Simulation summary

RaGa2Br6 (space group R3), sheet, 4 layers by r2SCAN+D3(BJ) => computed band gap Eg 3.5 eV
Rb2NaTlF6 (space group Fm-3m) by r2SCAN => lattice parameter a 8.795 Å; vs measured: a = 8.793 Å (cubic elpasolite)
VMo4Si10 (space group I4/mmm) by PBEsol => average DOS within approximately ±0.4 eV of the Fermi level 0.212 states/eV per atom, Hill shear modulus 179.1 GPa, VRH Young's modulus 419.5 GPa, elastic constant C11 373.2 GPa, elastic constant C12 144.5 GPa, elastic constant C13 95.13 GPa
LaMn2SiN (space group Cmcm), (100) surface, 3.8 Å film by r2SCAN (remark: not the ground state; doubtful) => spin polarization ratio near the Fermi energy -14.66 %
WTaN2(11-20) (space group P3m1, #156), 7.5 Å film by r2SCAN => IP 3.8 eV
Cs2GeSe3 (space group C2/m, #12) by HSE06 => computed maximum bandgap in the neighbourhood of the Fermi energy 2.689 eV, computed E_gap (HOMO-LUMO) 2.689 eV
NaSbS2, (001) film, about 11 Å thick, with Tl for the outermost Na by optB86b-vdW => conduction band minimum below the vacuum level 3.9 eV
GaPt3O8 (space group R-3m, #166), Si_Ga, 1 in 4 by r2SCAN+rVV10 => energy of substitution -3.3 eV